Computed values

crystal & symmetry & method & elastic stiffness constant C$_{33}$ [GPa] & elastic stiffness constant C$_{44}$ [GPa] & ν$_{VRH}$ & v$_{L}$ (polycrystal) [km s⁻¹] & polycrystalline transverse sound velocity [km s⁻¹] & Θ$_{D}$ (elastic) [K] \\
\hline
LaZrPd2Sb2 & P-3m1 & DFT (PBEsol) & 120.2 & 39.80 & 0.330 & 4.243 & 2.139 & 255.4 \\